Calculated properties

Compound	Symmetry	Case	Method	Remark	Result
trigonal Ba3Sr2Ta2Nb2O15	P3m1, #156	-	GGA-PBEsol	-	directionally averaged hole effective mass (harmonic mean) 1.474 m_e; highest Γ-point phonon frequency of the simulation cell 853.0 cm-1
tetragonal ordered PbMo0.5W0.5O4	I-4, #82	-	r²SCAN	-	directionally averaged hole effective mass (harmonic mean) 1.340 m_e
monoclinic SnGe2N4	P2_1/m, #11	-	GGA-PBEsol	doubtful	directionally averaged hole effective mass (harmonic mean) 4.968 m_e
monoclinic ordered Sn0.25Ge0.75Te0.125S0.125Se0.75	Cm, #8	-	r2SCAN+rVV10	-	directionally averaged hole effective mass (harmonic mean) 0.413 m_e
monoclinic ordered K0.5Rb1.5FCl	Pm, #6	-	PBE+D3(BJ)	doubtful	directionally averaged hole effective mass (harmonic mean) 5.387 m_e
rhombohedral BiAsSe2Te	R3m, #160	atomically thin sheet, 1L	LDA	-	directionally averaged hole effective mass (harmonic mean) 0.655 m_e
monoclinic ordered Cd0.6Hg0.2Zn0.2Se	Cm, #8	-	GLLB-SC	-	directionally averaged hole effective mass (harmonic mean) 0.186 m_e
monoclinic MgZnCd4O6	Cm, #8	-	PBE+D3	doubtful: the cell isn't fully relaxed	directionally averaged hole effective mass (harmonic mean) 0.211 m_e; enthalpy of mixing ΔH_mix from the Cm end members MgZn5O6 and MgCd5O6 4.519 meV/atom